At the HSE06 level, the titanium–zirconium complex (Ti_Al–Zr_Al) in AlN (spin-1/2 center with charge +1, near-Cs symmetry) shows a summed spin population Σρ(Al) of 0.05 electrons, a summed spin population Σρ(N) of 0.10 electrons, a summed spin population Σρ(Ti) of 0.81 electrons and a summed spin population Σρ(Zr) of 0.04 electrons.
At the HSE06 level, In on Si's site next to interstitial Co in diamond cubic Si (space group Fd-3m) (charge 0, spin 1, about C3v symmetry, nucleus: Si with 4 Si at 2.33 to 2.39 Å and 1 Co at 2.46 Å, 2.46 Å from the atom with the most spin, mean of 3 alike) (remark: the isotropic part lacks core polarization) shows a ²⁹Si principal hyperfine coupling constant (smallest in magnitude) of -4.88 MHz, a ²⁹Si A-tensor principal component of second-largest magnitude of -6.26 MHz and a largest-magnitude principal value of the ²⁹Si hyperfine tensor of -7.59 MHz.
At the PBE0-D4//rev-vdW-DF2 level, solid Ti(C15H39N4Si3)(Me) (C15H39N4Si3 has SMILES C[Si](C)(C)[N-]CCN(CC[N-][Si](C)(C)C)CC[N-][Si](C)(C)C) (molecular crystal, space group Pbca, 8 formula units per primitive cell, hypothetical packing copied from the Zr analogue) (remark: the same calculation in rev-vdW-DF2 missed its lab check on differences between like compounds) shows an energy of sublimation in the static-lattice approximation of 103.5 kJ/mol, an estimated sublimation enthalpy ΔH_sub at 298 K (static ΔE_sub − 2RT) of 98.6 kJ/mol and a D4 dispersion contribution to the static sublimation energy of 121.2 kJ/mol.
According to r2SCAN+rVV10 on rev-vdW-DF2 geometries, an ordered monolayer of the carboxylic acid C8H8O2 (R-COOH → RCOO* + ½ H2, R = benzyl) on bare Mo(110) (remark: not checked against measurements; a small difference, which magnifies errors; at one density or more, a carboxylate has bent over, and binds through its carbon too) has a ΔE_rxn per additional molecule for a coverage change from 3.58 to 4.09 nm⁻² (exothermic if negative) of -2.3 eV and a ΔE_rxn per additional molecule for a coverage change from 4.09 to 4.77 nm⁻² (exothermic if negative) of -2.8 eV.
At the TASK on r2SCAN geometries level, AlAs:Sn (F-43m, N_Sn = 6.8×10²⁰ cm⁻³, 3.12% of Al sites) (periodic charge-neutral doping, pristine r2SCAN lattice constants, SOC not included) (remark: not checked against measurements; dopant states pin the Fermi level, so the carrier count is an estimate) shows a total moment μ_tot per dopant of 0.78 μB, a μ(Sn) of 0.12 μB and a magnetic moment on the atoms neighboring Sn of 0.20 μB.
According to r2SCAN+rVV10, a shorted wurtzite-Al₀.₆₇Sc₀.₃₃N (0001) capacitor with Mo(110) as the lower and W(110) as the upper electrode (8 cation planes thick, ordered alloy with zigzag chains of the rarer cation, bcc Mo and bcc W strained to fit the film, abrupt single-domain model, polarized toward the top interface, at the interface that the polarization points away from) (remark: not checked against measurements) has an areal density of contacts between nitrogen in the film and molybdenum in the electrode of 19.3 per nm², a min. contact length (film N to electrode Mo) of 2.06 angstrom, an average contact length d_avg from nitrogen in the film to molybdenum in the electrode of 2.32 angstrom, an areal density of contacts between aluminum in the film and molybdenum in the electrode of 13.3 per nm², a min. contact length (film Al to electrode Mo) of 2.66 angstrom and an average contact length d_avg from aluminum in the film to molybdenum in the electrode of 2.92 angstrom.
According to HSE06, the silicon–tellurium complex (Si_Sb–Te_Sb) in GaSb (global-minimum configuration found for each charge state) (remark: not checked against measurements) has a V_rel (q = 0) of -11.3 Å^3, a slope of the defect formation energy versus biaxial strain in the (001) plane (tensile positive) for charge state 0 of 44 meV/%, a rate of change of the formation energy with uniaxial-stress tensile strain along [110], q = 0, lowest value over orientations of 20 meV/% and a strain derivative of the defect formation energy for uniaxial stress along [110] (tensile strain positive), charge state 0, maximum over defect orientations of 23 meV/%.
At the TASK level, interstitial H near the interface of Al2O3 on cation-terminated In0.5Ga0.5As(001) (0.6 Å into the amorphous Al2O3 from interface 1, the upper cation-terminated (001) face of In0.5Ga0.5As against Al2O3, bonded to 1 O at charge +1, bonded to 1 O at charge -1) (remark: one site in one model; includes a wider rearrangement of the stack; the H stays a proton, with its electrons on the stack's own atoms; not converged with the cell's size; the same calculation in HSE06 missed its lab check) shows an effective correlation energy U_eff at charge state 0 of -0.67 eV.
At the PBEsol level, the band of the Si-O stretch of OH bonded to Si (mixed with the motion of the slab's own bonds; the higher in wavenumber of 2 such; 2 modes per cell) at the reacting site after the step O-H* + HfCl4 → O-HfCl3* + HCl on α-cristobalite SiO₂(101) surface with 4.9 single silanol groups per nm² (A_cell = 1.6 nm²) (remark: not checked against measurements; the product may have lower forms; rough, from few k-points) shows an in-plane IR intensity per cell (x + y) of 170 km/mol.
At the HSE06 level, threefold-coordinated C with one dangling bond and three C neighbours, near the SiO₂/diamond(111) interface (0.9 Å into the diamond from interface 2) (remark: one site in one model; one charge is only metastable; this method failed its lab check on Si and SiC) shows a transition level above valence band of diamond (+1/0) of -0.04 eV.
At the r2SCAN on HSE06 geometries level, the carbon–carbon complex (C_Al–C_Al) in alpha-Al₂O₃ (space group R3̄c) (charge +3, spin 1/2, about C1 symmetry, nucleus: Al with 6 O at 1.83 to 2.00 Å, 1.89 Å from the atom with the most spin) (remark: the isotropic part lacks core polarization) shows an isotropic ²⁷Al HFCC of -21.4 MHz and a b(²⁷Al) = (A_∥ − A_iso)/2 of 0.73 MHz.
At the ωB97X-D3(BJ) level, the transition state of the gas-phase addition Ta((CH3)3CN)(N(CH3)2)3 + SiH2Cl2 → Ta(SiH2ClNC(CH3)3)(N(CH3)2)3Cl (singlet pathway, elementary step 1 of 2) shows an imaginary frequency magnitude of 54 cm^-1 and a Hirshfeld charge of the first reactant fragment of 0.06 e.
According to PBE0-D3(BJ) on r2SCAN+rVV10 geometries, the reaction Al-O + HCl → Al-Cl + H-O of one molecule with one Al-O bond in non-crystalline LaAlO₃ (single site picked for low TS energy, d(Al–O) = 1.74 Å, attacked Al coordination 4 O, leaving O coordination 2 Al + 1 La, angles to the bond at that O = 114°, 139°) (remark: a learned potential made the glass) has a calculated gamma-point energy gap of the simulation cell before exposure to the molecule of 6.04 eV.
At the harmonic transition-state theory on r2SCAN+rVV10//rev-vdW-DF2 level, the reaction SiH2Cl2* → SiH2Cl* + Cl* on Si-terminated PtSi(011) (axes b < a < c) precovered with 4.4 PF3 per nm² (lateral cell area: 1.58 nm²) (remark: the same calculation in rev-vdW-DF2 missed its lab check on clean surfaces' barriers; the layer has a lower arrangement that the search missed; the surface itself rearranges; the layer rearranges into a higher form than its reference, and a lower one may exist; the search may have missed a lower arrangement of the layer) shows a log₁₀ of the forward rate constant k_f (s⁻¹) at 200 °C of 3.7, a log₁₀ of the forward rate constant k_f (s⁻¹) at 300 °C of 5.1, a log₁₀ of the forward rate constant k_f (s⁻¹) at 400 °C of 6.0 and a log10(reaction probability per collision from the gas) at 300 °C, site blocking by the layer ignored of -8.5.
According to r2SCAN+rVV10, wurtzite ZnO with S on 8.33% of the anion sites (stress-free, Zn48O44S4 cell, lowest unconstrained path found for polarization reversal in 48 formula units) (remark: not checked against measurements) has a polarization switching barrier of 66.7 meV per formula unit.
According to r2SCAN on HSE06 geometries, the aluminum–tantalum complex (Al_Hf–Ta_Hf) in o-HfO₂ (space group Pca2₁) (charge +1, spin 1/2, about C1 symmetry, nucleus: Hf with 7 O at 2.02 to 2.46 Å, 2.46 Å from the atom with the most spin) (remark: the electron may be partly the host's own) has a Voronoi atomic spin population ρ of -0.006 electrons.